Sr5MgZn2 (space group Fmmm), zirconium replacing strontium (9-fold site), 1 in every 20 substituted | HSE06 hybrid DFT | near-Fermi-level density of states (DOS, window half-width ≈ 0.4 eV): 0.898 states/eV per atom
KV3Sb5 (space group P6/mmm), In substituting for Sb (3-fold site), 1 in 15 | r2SCAN+SOC | substitution energy: 0.39 eV